Calculated properties

Q: What does HSE06 hybrid DFT give for the (110) face of RbAuC₂ (P4/mmm) (6.3 Å film)?
A: The E_surf is 0.12 J m-2.

Task: estimate the r2SCAN meta-GGA result for the (100) surface of Hf2MoZn2 (Cmmm) (3.6 Å film).
Answer: E_surf 1.92 J m-2

Q: What does SG4 give for the (101̄1) face of Sn₄SbP₂ (R3̄m) (10.5 Å film) (remark: doubtful: it includes the strain energy of another functional's geometry)?
A: The E_surf is 0.54 J m-2.

Q: What does HSE06 hybrid DFT give for the (110) face of Au₅AgZn₄ (P4/mmm) (6.4 Å film) (remark: doubtful: it includes the strain energy of another functional's geometry)?
A: The E_surf is 0.86 J m-2.

Q: What does N12 give for the (010) face of CdHg₂Te₃ (Cc) (13.8 Å film) (remark: doubtful: it includes the strain energy of another functional's geometry)?
A: The E_surf is 0.13 J m-2.

Task: estimate the DFT (PBEsol) result for the (010) face of Ni₅Si (Cmmm) (15.3 Å film).
Answer: E_surf 2.64 J m-2

Task: estimate the HSE06 hybrid DFT result for the (001) face of MgCd₄O₅ (I4/mmm) (11.5 Å film).
Answer: E_surf 0.54 J m-2

Task: estimate the SevenNet-0 (machine-learned potential) result for the (110) face of Rb₂NaCrF₆ (Fm3̄m) (8.9 Å film).
Answer: E_surf 0.40 J m-2